Calculated properties

[RPBE//rev-vdW-DF2] reaction Si2Cl6* → SiCl2SiCl3* + Cl* on Si-terminated CoSi2(111) precovered with 2.0 Co(Cp) per nm², A = 1.49 nm² (remark: not checked against measurements): reaction energy (each species adsorbed separately) = -0.23 eV
[r2SCAN+rVV10] beta-Si3N4 (0001) with 6.0 OH and 6.0 NH groups per nm², reaction O-H* + MoCl5 → O-MoCl4* + HCl at a full inhibitor layer of (dimethylamino)trimethylsilane (bound by SiMe3(NMe2) + H* → SiC3H9* + C2H7N; 2.0 per nm²), supercell area of 1.50 nm² (remark: not checked against measurements; the slab has a lower form): reaction energy (from the separated reactants to the separated products) = 0.69 eV